Calculated properties

BiIn₂FeO₆ [R3] by r²SCAN (remark: not the ground state) → compression modulus 165 GPa
AgInSeTe [R3m], -1.2% biaxial strain in the (0001) plane by MACE-MPA-0 (machine-learned potential) → energy relative to the unstrained structure 1.876 meV per atom, average in-plane stress (tensile positive) -0.767 GPa
TiNi₂Pt [P4/mmm], under biaxial strain of +1.5% in the (001) plane by N12 → Fermi velocity averaged over the Fermi surface 1.683 10⁵ m/s, energy relative to the unstrained structure 4.921 meV per atom, average in-plane stress (tensile positive) 4.407 GPa
GeSn₃TeSe₃ [Imma], ordered Imma structure with 42% unlike-atom pairs by HSE → calculated bandgap 0.00 eV
TaWS₅ [C2/c], at a pressure of 3 GPa by GGA-PBEsol → density of states within about 0.4 eV of the Fermi energy 0.521 states/eV per atom
Sc₃Te₂S₂ [C2/m] by r²SCAN → density of states within about 0.2 eV of the Fermi energy 0.450 states/eV per atom
Cs₂MgSnTe₄ [I4̄2m] by PET-MAD-S 1.6 (machine-learned potential) → average volume per atom 39.9 Å^3/atom
Co₇Ag [Fmm2], (001) in-plane biaxial strain of +3%, no out-of-plane cell relaxation by MACE-MPA-0 (machine-learned potential) → energy relative to the unstrained structure 24.69 meV per atom, average in-plane stress (tensile positive) 10.41 GPa